DFT results

S substituting for Al at the Σ9 (221)[1-10] symmetric tilt grain boundary in CsCl-type RuAl, one solute atom per 0.80 nm² by GGA-PBEsol (remark: not checked against measurements) → E_seg at the most stable segregation site, relative to a substitutional site in bulk RuAl (negative if bound) -0.81 eV